Computed values

According to DFT-PBEsol, TiHfRu2N2 [#99] has a DOS near E_F (about ±0.2 eV) of 1.183 states/eV per atom.
At the PBEsol+D3(BJ) level, Ga4C [#221] shows a DOS near E_F (about ±0.2 eV) of 0.435 states/eV per atom and a total-energy difference E − E_P-43m of 135.7 meV atom⁻¹.
According to DFT-PBE, fluorite-type PtGa2 [Fm-3m] has a DOS near E_F (about ±0.2 eV) of 0.425 states/eV per atom, a Fermi velocity averaged over the Fermi surface of 9.738 10⁵ m/s, a Hill shear modulus of 21.67 GPa, an E_Hill of 61.00 GPa, an elastic tensor component C11 of 130.2 GPa and an elastic tensor component C12 of 99.44 GPa.
At the DFT (LDA) level, PtCuAl4 [P4/mmm] shows a DOS near E_F (about ±0.2 eV) of 0.363 states/eV per atom.
At the RPBE level, hcp Ru (+2.25% shear, axes [0001] and [1-100]) shows a DOS near E_F (about ±0.2 eV) of 0.849 states/eV per atom, a Fermi velocity averaged over the Fermi surface of 6.539 10⁵ m/s, a strain-induced change in total energy of 3.866 meV atom⁻¹ and a shear stress σ_s of 3.960 GPa.
At the DFT (r2SCAN) level, LaPdGa6 [#123] shows a DOS near E_F (about ±0.2 eV) of 0.291 states/eV per atom.
At the DFT-PBEsol level, CaMg2 [#139] shows a DOS near E_F (about ±0.2 eV) of 0.551 states/eV per atom.
At the DFT-PBE level, Li2CuP [#225] shows a DOS near E_F (about ±0.2 eV) of 0.294 states/eV per atom and a Fermi velocity averaged over the Fermi surface of 5.014 10⁵ m/s.
At the DFT-PBE level, ordered Ta0.4Nb0.6N [#8] ((001) biaxial strain, ε = -1%) shows a DOS near E_F (about ±0.2 eV) of 0.077 states/eV per atom, a strain-induced change in total energy of 5.049 meV atom⁻¹ and a half-trace of the in-plane stress tensor (compression negative) of -7.186 GPa.
According to vdW-DF, CoNiGe [P3m1] has a DOS near E_F (about ±0.2 eV) of 0.777 states/eV per atom, a spin polarization P close to the Fermi level of -12.03 % and a maximum spin magnetic moment on a single atom of 0.188 Bohr magnetons.
At the DFT-PBEsol level, Hf2Ni [#140] shows a DOS near E_F (about ±0.2 eV) of 1.000 states/eV per atom.
According to optB86b-vdW, AlCo [#221] (at the lattice parameters of TiCo) has a DOS near E_F (about ±0.2 eV) of 0.678 states/eV per atom, a Fermi velocity averaged over the Fermi surface of 2.621 10⁵ m/s, a Hill shear modulus of 74.92 GPa, an E_Hill of 181.6 GPa, an elastic tensor component C11 of 173.7 GPa and an elastic tensor component C12 of 70.75 GPa. In experiments on unstrained AlCo (B2, Pm-3m), the Young's modulus is 294 GPa.
At the DFT (r2SCAN) level, AgCu2Ge [#6] (-1.5% [010] uniaxial strain) shows a DOS near E_F (about ±0.2 eV) of 0.256 states/eV per atom and a uniaxial stress (+ tensile, − compressive) of -1.011 GPa.
According to DFT (LDA), CuGaS2 [P3m1] (-3% biaxial strain in the (0001) plane) has a DOS near E_F (about ±0.2 eV) of 0.122 states/eV per atom.
At the DFT (r2SCAN) level, Zr2InB [P63/mmc] (on the lattice of Zr2InC) shows a DOS near E_F (about ±0.2 eV) of 0.581 states/eV per atom.
At the DFT-PBE level, ZrMnAu [#12] shows a DOS near E_F (about ±0.2 eV) of 0.802 states/eV per atom, a spin polarization P close to the Fermi level of 2.43 % and a maximum spin magnetic moment on a single atom of 3.133 Bohr magnetons.
According to DFT-PBEsol, Fe4N [#221] (+0.5% [001] uniaxial strain) has a DOS near E_F (about ±0.2 eV) of 1.221 states/eV per atom, a spin polarization P close to the Fermi level of -35.77 %, a maximum spin magnetic moment on a single atom of 2.945 Bohr magnetons, a strain-induced change in total energy of 0.256 meV atom⁻¹ and a uniaxial stress (+ tensile, − compressive) of 1.192 GPa. Experiment gives unstrained Fe4N (γ', Pm-3m) an ordered moment of 2.01 μB (for Fe, Fe(II) face-centre site, neutron or hyperfine field).
At the r²SCAN+rVV10 level, WVS2Se2 [#187] shows a DOS near E_F (about ±0.2 eV) of 0.269 states/eV per atom, a spin polarization P close to the Fermi level of -47.52 % and a maximum spin magnetic moment on a single atom of 0.968 Bohr magnetons.
At the DFT-PBEsol level, CoZnAsBr [R3m] (+2.4% biaxial strain in the (0001) plane) shows a DOS near E_F (about ±0.2 eV) of 0.421 states/eV per atom, a Fermi velocity averaged over the Fermi surface of 3.864 10⁵ m/s, a strain-induced change in total energy of 5.064 meV atom⁻¹ and a half-trace of the in-plane stress tensor (compression negative) of 1.747 GPa.
According to PW91, a 2D sheet of Nb2CO2 (biaxially strained in plane by +1%) has a DOS near E_F (about ±0.2 eV) of 0.199 states/eV per atom.
According to rev-vdW-DF2, Mn3GeO4 [#8] has a DOS near E_F (about ±0.2 eV) of 0.466 states/eV per atom, a spin polarization P close to the Fermi level of -4.31 % and a maximum spin magnetic moment on a single atom of 4.187 Bohr magnetons.
According to DFT (r2SCAN), ZnAg3 [#65] (at the lattice parameters of AuAg3) (remark: doubtful) has a DOS near E_F (about ±0.2 eV) of 0.292 states/eV per atom and a Fermi velocity averaged over the Fermi surface of 10.34 10⁵ m/s.
According to DFT-PBEsol, Sc2V2PtCu [#123] has a DOS near E_F (about ±0.2 eV) of 0.922 states/eV per atom.
At the PBEsol+D3(BJ) level, AuAgCd2 [#225] (at the lattice parameters of AuAgZn2) shows a DOS near E_F (about ±0.2 eV) of 0.222 states/eV per atom and a Fermi velocity averaged over the Fermi surface of 15.46 10⁵ m/s.
According to DFT-PBEsol, ScCu [#221] (at the lattice parameters of YCu) has a DOS near E_F (about ±0.2 eV) of 0.813 states/eV per atom and a Fermi velocity averaged over the Fermi surface of 4.323 10⁵ m/s.
According to DFT-PBEsol, Au4PbSiP2As2 [#38] has a DOS near E_F (about ±0.2 eV) of 0.356 states/eV per atom.
At the DFT (r2SCAN) level, MnTe [#194] shows a DOS near E_F (about ±0.2 eV) of 0.942 states/eV per atom, a Fermi velocity averaged over the Fermi surface of 3.040 10⁵ m/s, a spin polarization P close to the Fermi level of -42.30 % and a maximum spin magnetic moment on a single atom of 3.149 Bohr magnetons. In the lab, MnTe (NiAs type, P63/mmc) shows an ordered moment of 5 μB (for Mn).
According to DFT-PBEsol, Ti3Co3Ge2Si [#189] ((0001) biaxial strain, ε = -3%) has a DOS near E_F (about ±0.2 eV) of 0.648 states/eV per atom, a maximum spin magnetic moment on a single atom of 0.000 Bohr magnetons and a half-trace of the in-plane stress tensor (compression negative) of -9.809 GPa.
At the DFT-PBEsol level, ordered Hf0.5Zr0.5C [#166] (+2% biaxial strain in (0001), no Poisson relaxation) shows a DOS near E_F (about ±0.2 eV) of 0.150 states/eV per atom, a Fermi velocity averaged over the Fermi surface of 5.631 10⁵ m/s, a strain-induced change in total energy of 17.73 meV atom⁻¹ and a half-trace of the in-plane stress tensor (compression negative) of 10.89 GPa.
At the DFT (LDA) level, θ-TaN [P-6m2] (+1.5% biaxial strain in the (0001) plane) shows a DOS near E_F (about ±0.2 eV) of 0.044 states/eV per atom, a strain-induced change in total energy of 12.23 meV atom⁻¹ and a half-trace of the in-plane stress tensor (compression negative) of 12.23 GPa.
At the DFT-PBE level, PtAg2NiSi4 [#6] shows a DOS near E_F (about ±0.2 eV) of 0.311 states/eV per atom.
According to DFT (LDA), γ′-Cu3Al (-3% biaxial strain in (001), no Poisson relaxation) has a DOS near E_F (about ±0.2 eV) of 0.289 states/eV per atom.